First-principles data

## CoHfN3Y in R3m
DFT-r2SCAN results
largest atomic moment: 2.13 μB
magnetisation: 0.00 T
lead of parallel spins over the best other order: -70 meV per magnetic atom

## BaLaO5Sb in P-1
DFT-r2SCAN results
density: 6.08 g/cm³
energy above competing phases: 114 meV/atom
cohesive energy: 5.49 eV/atom